First-principles data

When BaCoTeO6 (P312) is calculated with PBEsol+DMFT at 600 K with no U on the anions, paramagnetic, from the conductivity under 0.5 eV (remark: as a metal, which may be false), the DMFT plasma frequency from the optical conductivity below 0.5 eV is 0.56 eV.
Experimentally, Te4O9 (R-3) has a density of 5.9 g/cm³ (single crystal). When Te4O9 (#148) is calculated with r2SCAN+rVV10, the volumetric mass density is 5.98 g/cc, the formation energy with respect to competing phases is -6 meV atom⁻¹ and the cohesive energy is 3.84 eV atom⁻¹.
When Zn2InSbN4 (#31) is calculated with HSE06, the lattice thermal conductivity along the most conductive direction at 300 K from the Boltzmann transport equation with HSE06 is 43.75 W/(m K).
When barium squarate (BaC4O4) (#140) is calculated with BSE on r2SCAN, the C K-edge XLD is 8.60 Mb and the Bethe-Salpeter exciton binding energy Eb of the first C 1s absorption peak is 4.3 eV.
We ran r2SCAN+rVV10 on TlTeI3 (P1) and found that its formation energy from the elements is -0.32 eV atom⁻¹.
When Pb2PtO4 (#55) is calculated with r2SCAN, the compression modulus is 52 GPa.
When Fe3PaO8 (#65) is calculated with r2SCAN+U, with HSE06's ε∞, the highest phonon frequency at Γ with the non-analytical term correction is 713 1/cm and the birefringence Δn at zero frequency is 1.108.
We ran r2SCAN+U on zircon-type terbium chromate(V) (remark: without LO-TO splitting) and found that its highest optical phonon frequency at Γ is 897 1/cm.
We ran HSEsol on ordered CaTe0.8S0.2 (#119) and found that its average volume per atom is 37.3 Å³ per atom.
When chalcopyrite copper gallium disulfide (#122) is calculated with AMSET without the carriers' screening of phonons (r2SCAN's bands fitted to HSE06's, with spin-orbit coupling), the Fröhlich scattering fraction for electrons in the impurity-free crystal at 600 K is 93 %, the ratio of the maximum n-type power factor along the best axis to the worst-axis power factor at the same carrier concentration (AMSET, 600 K) is 1.0, the n-type PF_max at 600 K (AMSET, best axis) is 6.2 μW/(cm K²), the electron conductivity σn at 600 K (10¹⁹ electrons/cm³, AMSET) is 163 S/cm and the electron mobility at n = 10¹⁹ cm⁻³ and 600 K (AMSET) is 102 cm²/(V s).
When Ta6W5Ru (#71) is calculated with r2SCAN, the volumetric mass density is 17.55 g/cc, the formation energy with respect to competing phases is 2 meV atom⁻¹, the cohesive energy is 8.01 eV atom⁻¹ and the total DOS at the Fermi energy is 0.48 per eV per atom.
When YCo2Ge2 (#139) is calculated with PBEsol, the shear modulus μ is 79 GPa and the Young's modulus E is 199 GPa.
Experimentally, RhBr3 (monoclinic, C2/m) has a density of 5.56 g/cm³. When rhodium tribromide (RhBr3) (#62) is calculated with r2SCAN+U+rVV10, the volumetric mass density is 5.20 g/cc and the formation energy with respect to competing phases is 55 meV atom⁻¹.
When the orthorhombic potassium niobium oxide (100) surface is calculated with r2SCAN+rVV10, the γ_surf is 1.12 J/m².
We ran r2SCAN on the (023) surface of Nb4SiC2 (Cmcm) and found that its γ_surf is 2.42 J/m².
When Hf2Se3S3 (Pm) is calculated with r2SCAN+rVV10, the formation energy from the elements is -1.25 eV atom⁻¹.